Computed values

1. Fm-3m RbF (100)/P63/mmc MoS2 (0001) heterojunction: r²SCAN+rVV10 with HSE06 band edges band offset VBM(RbF) − VBM(MoS2) -1.87 eV, band offset CBM(RbF) − CBM(MoS2) 4.43 eV
2. P-3m1 La2O3 (0001)/P-3m1 La2O2S (0001) heterojunction: r²SCAN+rVV10 with HSE06 band edges band offset VBM(La2O3) − VBM(La2O2S) -0.707 eV, band offset CBM(La2O3) − CBM(La2O2S) 0.484 eV
3. Fm-3m SrF2(110) on C2/m Ga2O3(100): r²SCAN+rVV10 with HSE06 band edges band offset VBM(SrF2) − VBM(Ga2O3) -2.08 eV, band offset CBM(SrF2) − CBM(Ga2O3) 2.82 eV
4. Pn-3m Ag2O (110)/I-42d CuInSe2 (110) heterojunction: r²SCAN+rVV10 with HSE06 band edges band offset VBM(Ag2O) − VBM(CuInSe2) -0.243 eV, band offset CBM(Ag2O) − CBM(CuInSe2) 0.0459 eV
5. P-3m1 MgBr2(0001) on P63/mmc MoS2(0001), fit 2: r²SCAN+rVV10 with HSE06 band edges band offset VBM(MgBr2) − VBM(MoS2) -2.27 eV, band offset CBM(MgBr2) − CBM(MoS2) 1.74 eV
6. C2/m Ga2O3(100) on I-42d AgAlTe2(103): r²SCAN+rVV10 with HSE06 band edges band offset VBM(Ga2O3) − VBM(AgAlTe2) -2.92 eV, band offset CBM(Ga2O3) − CBM(AgAlTe2) -0.715 eV
7. Fm-3m KCl (100)/I4/mmm Ca4P2O (001) heterojunction, fit 2: r²SCAN+rVV10 with HSE06 band edges band offset VBM(KCl) − VBM(Ca4P2O) -4.21 eV, band offset CBM(KCl) − CBM(Ca4P2O) 0.347 eV
8. R-3c Ga2O3 (10-11)/P42/mnm SnO2 (100) heterojunction: r²SCAN+rVV10 with HSE06 band edges band offset VBM(Ga2O3) − VBM(SnO2) 0.635 eV, band offset CBM(Ga2O3) − CBM(SnO2) 2.42 eV
9. Pna21 LiB3O5 (100)/Pm-3m LaAlO3 (110) heterojunction: r²SCAN+rVV10 with HSE06 band edges band offset VBM(LiB3O5) − VBM(LaAlO3) -1.28 eV, band offset CBM(LiB3O5) − CBM(LaAlO3) 2.27 eV
10. Fm-3m CaF2 (110)/F-43m GaAs (100) heterojunction, fit 4: r²SCAN+rVV10 with HSE06 band edges band offset VBM(CaF2) − VBM(GaAs) -6.01 eV, band offset CBM(CaF2) − CBM(GaAs) 2.17 eV
11. P63/mmc InSe (0001)/Cmcm AgCuS (100) heterojunction: r²SCAN+rVV10 with HSE06 band edges band offset VBM(InSe) − VBM(AgCuS) -0.465 eV, band offset CBM(InSe) − CBM(AgCuS) -0.472 eV
12. Fm-3m KBr (110)/R-3c Al2O3 (01-12) heterojunction: r²SCAN+rVV10 with HSE06 band edges band offset VBM(KBr) − VBM(Al2O3) 0.728 eV, band offset CBM(KBr) − CBM(Al2O3) -1.95 eV
13. Fm-3m HgF2 (111)/Cmcm InVO4 (010) heterojunction, fit 2: r²SCAN+rVV10 with HSE06 band edges band offset VBM(HgF2) − VBM(InVO4) -0.0681 eV, band offset CBM(HgF2) − CBM(InVO4) -2.23 eV
14. P42/mnm MgF2 (100)/Fm-3m KCl (100) heterojunction, fit 2: r²SCAN+rVV10 with HSE06 band edges band offset VBM(MgF2) − VBM(KCl) -3.33 eV, band offset CBM(MgF2) − CBM(KCl) -0.295 eV
15. Fm-3m MgO(100) on R-3m GeSb2Te4(0001): r²SCAN+rVV10 with HSE06 band edges band offset VBM(MgO) − VBM(GeSb2Te4) -1.73 eV, band offset CBM(MgO) − CBM(GeSb2Te4) 4.74 eV
16. Fm-3m Mg2Si (110)/Fm-3m NaI (110) heterojunction: r²SCAN+rVV10 with HSE06 band edges band offset VBM(Mg2Si) − VBM(NaI) 3.24 eV, band offset CBM(Mg2Si) − CBM(NaI) -0.695 eV
17. Fm-3m SrF2 (110)/I-42m Cu2CdSnS4 (001) heterojunction, fit 2: r²SCAN+rVV10 with HSE06 band edges band offset VBM(SrF2) − VBM(Cu2CdSnS4) -4.16 eV, band offset CBM(SrF2) − CBM(Cu2CdSnS4) 3.84 eV
18. C2/m Ga2O3 (100)/Fd-3m ZnGa2O4 (100) heterojunction: r²SCAN+rVV10 with HSE06 band edges band offset VBM(Ga2O3) − VBM(ZnGa2O4) 2.01 eV, band offset CBM(Ga2O3) − CBM(ZnGa2O4) 1.76 eV
19. Pm-3m SrTiO3 (110)/F-43m SiGe (110) heterojunction: r²SCAN+rVV10 with HSE06 band edges band offset VBM(SrTiO3) − VBM(SiGe) -3.26 eV, band offset CBM(SrTiO3) − CBM(SiGe) -0.930 eV
20. Fm-3m SrS(100) on R-3m Ba3V2O8(0001): r²SCAN+rVV10 with HSE06 band edges band offset VBM(SrS) − VBM(Ba3V2O8) 2.17 eV, band offset CBM(SrS) − CBM(Ba3V2O8) 0.239 eV
21. F-43m ZnTe (110)/Pn-3m Cu2O (110) heterojunction: r²SCAN+rVV10 with HSE06 band edges band offset VBM(ZnTe) − VBM(Cu2O) 0.0411 eV, band offset CBM(ZnTe) − CBM(Cu2O) 0.123 eV
22. P42/mnm SnO2 (100)/I4/mmm Ba2ZrO4 (001) heterojunction, fit 2: r²SCAN+rVV10 with HSE06 band edges band offset VBM(SnO2) − VBM(Ba2ZrO4) -2.82 eV, band offset CBM(SnO2) − CBM(Ba2ZrO4) -4.58 eV
23. I-42d AgInS2 (101)/Fm-3m PbS (110) heterojunction: r²SCAN+rVV10 with HSE06 band edges band offset VBM(AgInS2) − VBM(PbS) -0.341 eV, band offset CBM(AgInS2) − CBM(PbS) 0.669 eV
24. Fm-3m NaCl (100)/P-6m2 GaSe (0001) heterojunction: r²SCAN+rVV10 with HSE06 band edges band offset VBM(NaCl) − VBM(GaSe) -2.22 eV, band offset CBM(NaCl) − CBM(GaSe) 2.69 eV
25. P42/mnm GeO2 (100)/P21212 As2SO6 (001) heterojunction: r²SCAN+rVV10 with HSE06 band edges band offset VBM(GeO2) − VBM(As2SO6) -1.43 eV, band offset CBM(GeO2) − CBM(As2SO6) -3.40 eV
26. Pnma SrGd2O4 (001)/Pm-3m SrTiO3 (110) heterojunction: r²SCAN+rVV10 with HSE06 band edges (remark: 4f levels left out) band offset VBM(SrGd2O4) − VBM(SrTiO3) 0.0788 eV, band offset CBM(SrGd2O4) − CBM(SrTiO3) 1.83 eV
27. Fm-3m LiF (100)/Fm-3m KCl (100) heterojunction: r²SCAN+rVV10 with HSE06 band edges band offset VBM(LiF) − VBM(KCl) -1.88 eV, band offset CBM(LiF) − CBM(KCl) 3.38 eV
28. P63/mmc CuScO2(11-20) on P4mm BaTiO3(100): r²SCAN+rVV10 with HSE06 band edges band offset VBM(CuScO2) − VBM(BaTiO3) 1.35 eV, band offset CBM(CuScO2) − CBM(BaTiO3) 1.72 eV
29. R-3c Al2O3 (0001)/R3m InSe (0001) heterojunction: r²SCAN+rVV10 with HSE06 band edges band offset VBM(Al2O3) − VBM(InSe) -1.10 eV, band offset CBM(Al2O3) − CBM(InSe) 5.97 eV
30. Ia-3d Y3Al5O12(110) on F-43m SiC(110): r²SCAN+rVV10 with HSE06 band edges band offset VBM(Y3Al5O12) − VBM(SiC) -2.56 eV, band offset CBM(Y3Al5O12) − CBM(SiC) 1.47 eV
31. F-43m BeSe (110)/F-43m SiC (110) heterojunction: r²SCAN+rVV10 with HSE06 band edges band offset VBM(BeSe) − VBM(SiC) 0.834 eV, band offset CBM(BeSe) − CBM(SiC) 1.95 eV
32. Fm-3m CaSe (100)/Pm-3m RbGeI3 (110) heterojunction, fit 2: r²SCAN+rVV10 with HSE06 band edges band offset VBM(CaSe) − VBM(RbGeI3) -0.234 eV, band offset CBM(CaSe) − CBM(RbGeI3) 2.25 eV